Computed values

crystal & system & functional & result \\
\hline
CuAu-I ordered In$_{0.5}$Ga$_{0.5}$As & +0.8% isotropic strain within the (001) plane & r2SCAN & lattice constant a 4.188 Å; unit-cell edge length c 5.872 Å; mass density 5.392 g/cm^3; mean distance to the closest neighbouring atom 2.526 Å; d$_{min}$(In–first shell) 2.626 Å; d$_{max}$ from In to its first coordination shell 2.626 Å \\
Hf$_{2}$VSnS$_{8}$ & nanosheet & LDA & electron work function 6.05 eV \\